DFT results

At the DFT-HSE06 level, tetragonal Sc2FeAuC (space group P4/mmm) (4 GPa) shows a density of states within about 0.2 eV of the Fermi energy of 0.441 states/eV per atom. At the DFT-HSE06 level, ZrHf3N4 (space group I4/mmm) (on the lattice of ZrTi3N4) shows a density of states within about 0.2 eV of the Fermi energy of 0.227 states/eV per atom. At the vdW-DF3-opt1 level, cubic MgCu3B (space group Pm-3m) (constrained to the MgNi3B lattice) shows a density of states within about 0.2 eV of the Fermi energy of 0.300 states/eV per atom. According to LDA (VWN), cubic ordered VW0.5Mo0.5 (space group Fm-3m) (3 GPa) has a density of states within about 0.2 eV of the Fermi energy of 0.703 states/eV per atom and an average v_F of 6.403 10⁵ m/s. According to r2SCAN+rVV10, tetragonal CaPdRuGe2 (space group I-4m2) has a density of states within about 0.2 eV of the Fermi energy of 0.316 states/eV per atom. According to HSE12s, hexagonal Hf6NiAl2 (space group P-62m) has a density of states within about 0.2 eV of the Fermi energy of 0.653 states/eV per atom. At the DFT-HSE06 level, trigonal Ta2Si3C5 (space group P3m1) (uniaxial [0001] strain of -2.25%) shows a density of states within about 0.2 eV of the Fermi energy of 0.228 states/eV per atom, an energy difference ΔE with respect to the unstrained lattice of 6.937 meV/atom and an axial stress under uniaxial loading (tensile positive) of -8.290 GPa. According to r2SCAN+D3(BJ), WSeTe (space group C2/m) (-1% biaxial strain in the (100) plane) has a density of states within about 0.2 eV of the Fermi energy of 0.233 states/eV per atom, an energy difference ΔE with respect to the unstrained lattice of 3.152 meV/atom and a mean biaxial stress (tension positive) of -2.132 GPa. At the r2SCAN+SOC level, tetragonal Pt2PdZn4 (space group I4/mmm) shows a density of states within about 0.2 eV of the Fermi energy of 0.238 states/eV per atom. At the DFT-PBEsol level, orthorhombic Sc3Se2S (space group Immm) (uniaxially strained by +2% along [001], zero transverse strain) shows a density of states within about 0.2 eV of the Fermi energy of 0.534 states/eV per atom, an energy difference ΔE with respect to the unstrained lattice of 3.310 meV/atom and an axial stress under uniaxial loading (tensile positive) of 2.752 GPa. At the WC level, trigonal V2TiSiC4 (space group P3m1) shows a density of states within about 0.2 eV of the Fermi energy of 0.533 states/eV per atom. According to HISS, TaW3Mo4 (space group Pmmm) (-0.75% biaxial strain in the (100) plane) has a density of states within about 0.2 eV of the Fermi energy of 0.369 states/eV per atom and a mean biaxial stress (tension positive) of -4.972 GPa.